DFT results

Q: What does B2GP-PLYP-D3(BJ)//ωB97X-D3(BJ) give for the gas-phase dissociative ionization e⁻ + InMe2(iBu) → InMe2 + iBu⁺ (rearranged) + 2 e⁻ (remark: not checked against measurements)?
A: The thermochemical threshold energy at 0 K is 9.02 eV.

Task: estimate the r2SCAN+rVV10//rev-vdW-DF2 result for cleavage of H from the cyclic adsorbate cyclo[C(C(C)(CH₂))CCHC(CH₃)(O)CHCH]*, leaving cyclo[C(C(C)(CH₂))CCC(CH₃)(O)CHCH]* and H*, on Ru(10-11) (remark: the same calculation in rev-vdW-DF2 missed its lab check).
Answer: activation barrier from the adsorbed reactant 0.64 eV

Task: estimate the HSE06 result for substitutional Li on the Ga site in wurtzite gallium nitride (charge -1, spin 1/2, about C3v symmetry, nucleus: N with 3 Ga at 1.94 Å, with the most spin).
Answer: principal ¹⁴N hyperfine value (smallest in size) -6.53 MHz, principal ¹⁴N hyperfine value (middle in size) -6.53 MHz, principal ¹⁴N hyperfine value (largest in size) 103 MHz and core-polarization part of the isotropic ¹⁴N hyperfine coupling -37.0 MHz

Q: What does PBE0-D3(BJ)//ωB97X-D3(BJ) give for gaseous MeNHNH2 (name: methylhydrazine)?
A: The vertical ionization energy is 9.24 eV and the adiabatic ionization energy is 7.34 eV.

Q: What does r2SCAN give for an O atom (neighbours Ga at 1.85 Å (which has 3 O), Ga at 1.85 Å (4 O), Ga at 1.92 Å (5 O); 2.95 Å from the defect) at an O vacancy (charge +1; the missing O was bonded to 1 In and 2 Ga; nearest metals Ga at 1.7 Å, Ga at 2.2 Å, In at 2.5 Å, Ga at 3.1 Å and Ga at 3.4 Å) in In-Ga-Zn oxide (amorphous, 1:4:1 metal atomic ratio) (remark: a learned potential made the glass; this form is never the stable one in HSE06)?
A: The net s spin on the atom (in its PAW sphere) is 0.008 electrons and the net p spin on the atom (in its PAW sphere) is 0.056 electrons.

Task: estimate the HSE06 ΔSCF on HSE06+D3(BJ) geometries result for an O atom (bonded to 3 Hf at 2.06 to 2.11 Å; 1.5 Å into the amorphous HfO2 from the interface) in a stack of amorphous HfO2 on monolayer MoS2 (remark: atoms' shifts narrowly missed their lab check; one small model of the interface).
Answer: core-level O 1s binding-energy shift (relative to the mean line inside the amorphous HfO2) -0.16 eV

Q: What does r2SCAN+rVV10 give for polar orthorhombic (Pca21) ZrO2 with Ce on 12.5% of the cation sites, with the dopants filling adjacent cation planes in turn, normal to the polar phase's b axis (stress-free, Zr28Ce4O64 cell, single domain, axis 1 the long one and 3 along the polarization as counted from fluorite) (remark: not checked against measurements)?
A: The elastic constant C44 is 79 GPa, the elastic constant C55 is 79 GPa and the elastic constant C66 is 109 GPa.

Task: estimate the r2SCAN result for Ti on Si's site next to interstitial H in beta-Si3N4 (P63/m) (charge 0, Cs symmetry, local vibrational mode: the 2nd highest of 3, a bend or wag of H across its bond to N) (remark: may lie within the host's longitudinal optical band).
Answer: isotope shift of the harmonic wavenumber (¹⁵N in place of ¹⁴N at an N 1.03 Å from the defect's H) -5.1 cm-1

Q: What does r2SCAN on r2SCAN+rVV10 geometries give for an O atom (in C2H3O2; bonded to C, and to Zn of the surface) of reacted acetic acid (split into C2H3O2 (on In and Zn) and H (on O)) on clean a-InGaZnO₄ slab (at a coverage of 0.86/nm²) (remark: one small patch, and a learned potential made the glass; other products may be lower)?
A: The Bader charge of O (ground state) is -1.25 e, the Bader charge of O (with the core hole, counting its charge) is -0.74 e and the adsorbate's gain of Bader electrons with the core hole (which overstates the charge transfer) is 0.23.

Task: estimate the ωB97X-D3(BJ) result for gaseous SiH2FBr⁺ (doublet, cation of: bromofluorosilane).
Answer: Hirshfeld charge on the Si atom 0.61 e, Hirshfeld charge on each H atom 0.01 e, Hirshfeld charge on the F atom -0.13 e, Hirshfeld charge on the Br atom 0.51 e, Hirshfeld spin population on the Si atom 0.03 and Hirshfeld spin population on each H atom 0.02

Task: estimate the r2SCAN result for substitutional Hf on the Ru site in ruthenium aluminide (RuAl) (Pm-3m, no. 221).
Answer: relaxation volume (216-site supercell) 10.2 Å³, distance from the defect atom to the nearest Al atom 2.79 Å and Bader charge of the Hf defect atom 1.31 e

Q: What does B2GP-PLYP-D3(BJ)//ωB97X-D3(BJ) give for the InF₂ + Br⁻ channel of DEA to gaseous InF₂Br (remark: not checked against measurements)?
A: The thermochemical threshold energy at 0 K is -0.13 eV.

Q: What does LAK with a full core hole on r2SCAN geometries give for an O atom (of a hydroxyl; neighbours In at 2.08 Å (which has 4 O), In at 2.15 Å (6 O); H at 0.985 Å; 0.98 Å from the defect) at interstitial H (charge +1; as a hydroxyl; nearest metals Ga at 2.4 Å, In at 2.4 Å, In at 2.7 Å, Zn at 2.8 Å and Zn at 3.0 Å) in In-Ga-Zn oxide (amorphous, 2:1:2 metal atomic ratio) (broadened by 1 eV, energy scale aligned to the experimental peak of ZnO) (remark: such values missed their lab check; a learned potential made the glass)?
A: The onset of the O K-edge absorption (where the cross-section reaches 0.25 Mb) is 532.97 eV, the centroid of the O K-edge absorption (over 528 to 548 eV) is 539.25 eV, the peak energy of the O K-edge absorption (1st of 3 peaks) is 535.0 eV, the peak energy of the O K-edge absorption (2nd of 3 peaks) is 538.9 eV and the peak energy of the O K-edge absorption (3rd of 3 peaks) is 546.3 eV.

Q: What does B2GP-PLYP-D3(BJ)//ωB97X-D3(BJ) give for the gas-phase dissociation GaMe2(SiMe3) → GaMe2 + SiMe3 (remark: not checked against measurements)?
A: The bond dissociation energy at 0 K is 2.95 eV.

Q: What does transition-state theory on optB88-vdW//r2SCAN+rVV10 give for the reaction Ru(C6H6)(chd) → C12H13Ru* + H* (by C-H scission; Ru(C6H6)(chd) = (benzene)(1,3-cyclohexadiene)ruthenium) on clean (110) facet of W (1.13 nm² surface unit cell, gas-phase pressure of 10 Pa) (remark: r2SCAN+rVV10 missed its lab check on sticking probabilities)?
A: The log10 of the reverse rate constant in s⁻¹ (250 °C) is -3.6 and the log10 of the reaction probability per collision (250 °C) is 0.0.

Q: What does HSE06 ΔSCF on r2SCAN+rVV10 geometries give for a C atom (bonded to H and 2 C) of intact adsorbed acetylacetone (enol) on pristine AlN(10-10) (at a coverage of 1.08/nm²) (remark: not checked against measurements; at best metastable, as a reacted form is lower)?
A: The core-level C 1s binding-energy shift (relative to C bonded to H and 2 C in gaseous Hacac) is -1.24 eV.

Q: What does ωB97M-V//r2SCAN+rVV10 give for atomic O on free-standing single-layer MoS₂ (surface coverage 0.72 /nm²) (remark: not checked against measurements)?
A: The adsorption energy (negative if bound) is -3.06 eV and the adsorption energy (against half a free O2 molecule) is -0.39 eV.

Task: estimate the r2SCAN+rVV10//rev-vdW-DF2 result for the reaction cyclo[CH(SiH)CHCHCHCH]* → cyclo[CH(Si)CHCHCHCH]* + H* on Si-terminated CoSi₂(111) (remark: not checked against measurements).
Answer: reaction energy (each species adsorbed separately) -0.39 eV

Q: What does r2SCAN give for interstitial O complexed with interstitial O in cubic yttrium oxide (net charge -2 e) (remark: such values missed their lab check, which had only other elements)?
A: The initial-state Y 3d binding-energy shift from the perfect crystal (one atom 4.3 Å from the defect's centre) is -0.70 eV.

Task: estimate the optB88-vdW//rev-vdW-DF2 result for the reaction Mo(NH)Cl4* → Mo(HCl)NCl3* on Mo/N-terminated β-Mo2N(001) (remark: the same calculation in rev-vdW-DF2 missed its lab check; no saddle was found on the path; the top lies below the separated reactants or products).
Answer: energy of the proposed path's top above the adsorbed reactant 1.26 eV

Q: What does r2SCAN + transition-state theory with a kT/h prefactor give for the •Si≡C3 defect near the SiO₂/4H-SiC(11-20) interface (0.8 Å into the 4H-SiC from interface 2, total charge +1, reaction: Si-H → bare Si + H in a nearby bond) (remark: one path at one site in one model; the same calculation in HSE06 missed its lab check)?
A: The log10 of the zero-point-corrected reverse rate per second (at 125 °C) is 8.7 and the log10 of the zero-point-corrected reverse rate per second (at 400 °C) is 10.7.

Task: estimate the HSE06 on r2SCAN+rVV10 geometries result for polar orthorhombic (Pca21) ZrO₂ with Sr on 3.12% of the cation sites and compensating vacancies on 1.56% of the O sites (εxx = εyy = +3% referred to the polar phase's (111) plane, this phase's own lowest-energy orientation, one SQS realization, Zr₃₁SrO₆₃) (remark: not checked against measurements).
Answer: highest filled level relative to the polar Pca21 film's (aligned at the anions) 0.00 eV and lowest empty level relative to the polar Pca21 film's (aligned at the anions) 0.00 eV

Task: estimate the rev-vdW-DF2 result for the band of the O-H stretch of weakly hydrogen-bonded OH bonded to Si (the higher in wavenumber of 2 such; one mode per cell) at the reacting site before the step Hf-O-H* + ZrCl4 → Hf-O-ZrCl3* + HCl (earlier: HfCl4 binds at O-H and loses Cl as HCl, then H2O replaces the grafted group's Cl with OH, releasing HCl (three times)) on α-cristobalite SiO2(101) with 4.9 single silanols per nm² (1.6 nm² cell) (remark: not checked against measurements).
Answer: infrared intensity (per cell, field normal to the surface) 14 km/mol

Task: estimate the LDA result for anatase-structured TiO₂ (I41/amd phase under -3% (001) epitaxial strain, crystallographic axes of ideal anatase chosen so that a ≤ b) (remark: the same calculation in PBEsol on the r2SCAN+rVV10 structure missed its lab check; its symmetry isn't settled).
Answer: optical permittivity along a 6.78, optical permittivity along b 6.78 and optical permittivity along c 6.08